PBEsol run on HfZnNiAl (space group F-43m) finished: lowest ω_opt(Γ) (< 0 if imaginary) = 131.0 cm⁻¹, electronic mean free path at T = 300 K = 4.716 nm
PBEsol run on SnGeSeTe (space group R3m, No. 160), pressure: 0.5 GPa finished: lowest ω_opt(Γ) (< 0 if imaginary) = 67.91 cm⁻¹, average κL at 300 K = 2.224 W m⁻¹ K⁻¹, phonon thermal conductivity perpendicular to the c-axis at 300 K = 2.329 W m⁻¹ K⁻¹, c-axis phonon thermal conductivity κph at T = 300 K = 2.013 W m⁻¹ K⁻¹, mean κ_lat of the monoisotopic crystal at T = 300 K = 2.254 W m⁻¹ K⁻¹
sX-LDA run on H (space group P63/mmc, No. 194) finished: lowest ω_opt(Γ) (< 0 if imaginary) = -202.3 cm⁻¹
r²SCAN run on Ga2Au2CaSr (space group P-3m1, No. 164), -1.5% [1-100] uniaxial strain finished: lowest ω_opt(Γ) (< 0 if imaginary) = 59.05 cm⁻¹
SevenNet-l3i5 (machine-learned potential) run on Au3Pt (space group C2/m, No. 12), +1.2% (001) biaxial strain finished: lowest ω_opt(Γ) (< 0 if imaginary) = 48.88 cm⁻¹
r²SCAN run on Cu2Cs2SSe (space group Amm2, No. 38) finished: lowest ω_opt(Γ) (< 0 if imaginary) = 26.27 cm⁻¹, mean electronic dielectric constant ε∞ = 3.958, directionally averaged long-wavelength refractive index = 1.989
optB86b-vdW run on TeSe2 (space group C2), -0.8% uniaxial strain along [010] (remark: doubtful: it relaxed to a cell whose proportions differ from the given one's by over 8%) finished: lowest ω_opt(Γ) (< 0 if imaginary) = 91.76 cm⁻¹
r²SCAN run on ZnSr2O2Cl2 (space group C2/m, No. 12) finished: lowest ω_opt(Γ) (< 0 if imaginary) = 83.06 cm⁻¹, mean electronic dielectric constant ε∞ = 3.213, directionally averaged long-wavelength refractive index = 1.792
r²SCAN run on SnGaCuTe4 (space group I-4, No. 82) finished: lowest ω_opt(Γ) (< 0 if imaginary) = 54.73 cm⁻¹
EAM (force field) run on hcp Co, +4.5% shear deformation between [1-100] and [0001] finished: lowest ω_opt(Γ) (< 0 if imaginary) = 127.6 cm⁻¹
PBEsol run on B5N4As (space group Imm2) finished: lowest ω_opt(Γ) (< 0 if imaginary) = 217.7 cm⁻¹
HSE06 run on HgAl2Se2Te2 (space group C2) finished: lowest ω_opt(Γ) (< 0 if imaginary) = 38.16 cm⁻¹
PBEsol run on W3V (space group P4/mmm, No. 123) finished: lowest ω_opt(Γ) (< 0 if imaginary) = 154.5 cm⁻¹, phonon resistivity ρph perpendicular to c at T = 300 K = 4.161 micro-ohm cm, c-axis electron-phonon resistivity at 300 K = 4.141 micro-ohm cm, e-ph coupling constant = 0.173, electronic mean free path at T = 300 K = 24.91 nm
PBEsol run on Hg3Zn5S8 (space group P3m1, No. 156) finished: lowest ω_opt(Γ) (< 0 if imaginary) = 19.02 cm⁻¹
PBEsol run on Al3BN3Sb (space group P3m1, No. 156) finished: lowest ω_opt(Γ) (< 0 if imaginary) = 46.95 cm⁻¹
PET-OMat-S (machine-learned potential) run on FeSi-type MnSi, +0.75% (001) biaxial strain finished: lowest ω_opt(Γ) (< 0 if imaginary) = 194.1 cm⁻¹